According to r2SCAN, a triclinic barium niobium oxide Ba3NbO6(1 0 1) slab in P1, no. 1 (remark: perhaps lowered by a distortion) has a surface energy γ of 0.54 J/m².
According to r2SCAN+rVV10, a tetragonal sodium mercury tin telluride Na2HgSnTe4(1 1 1) slab in I-4, no. 82 has a surface energy γ of 0.31 J/m².
According to r2SCAN, a monoclinic potassium titanium oxide K6Ti2O7(1 1 -1) slab in P2_1/c, no. 14 has a surface energy γ of 0.48 J/m².
According to r2SCAN, the (01-14) surface of Hf2NbC3 in P-3m1 has a surface energy γ of 1.70 J/m².
According to r2SCAN, a tetragonal magnesium ruthenium oxide MgRuO4(1 0 0) slab in I4_1md, no. 109 has a surface energy γ of 0.52 J/m².
According to r2SCAN, a tetragonal niobium gallium boride Nb4GaB(1 0 1) slab in P4/mcc, no. 124 has a surface energy γ of 2.61 J/m².
At the r2SCAN level, a tetragonal intermetallic MgZr8(1 0 0) slab in I4/mmm, no. 139 shows a surface energy γ of 1.61 J/m².
At the r2SCAN level, a trigonal intermetallic PdPtBi2(20-21) slab in P-3m1, no. 164 shows a surface energy γ of 0.68 J/m².
At the r2SCAN level, a tetragonal strontium nickel germanide SrNi2Ge2(1 0 5) slab in I4/mmm, no. 139 (no spin) (remark: perhaps lowered by a distortion) shows a surface energy γ of 1.01 J/m².
According to r2SCAN, a triclinic barium ruthenium oxide Ba2Ru7O18(0 0 1) slab in P-1, no. 2 has a surface energy γ of 0.98 J/m².
According to r2SCAN, the (111) surface of UHfNb2C4 in P2/m has a surface energy γ of 1.69 J/m².
At the r2SCAN+rVV10 level, the (213) surface of CaZn2Al2 in I4/mmm shows a surface energy γ of 1.32 J/m².
At the r2SCAN level, an orthorhombic intermetallic Lu2NiIn2Sn4(0 4 1) slab in Cmmm, no. 65 (no spin) shows a surface energy γ of 0.94 J/m².
According to r2SCAN+rVV10, a tetragonal bismuth zirconium oxide BiZr2O2(1 0 2) slab in I4/mmm, no. 139 has a surface energy γ of 1.29 J/m².
According to r2SCAN+rVV10, a monoclinic barium lead sulfide Ba3Pb2S7(0 1 0) slab in P2_1/c, no. 14 has a surface energy γ of 0.43 J/m².
At the r2SCAN level, a LiNbO3-type TiZnO3(01-15) slab in R3c, no. 161 shows a surface energy γ of 1.22 J/m².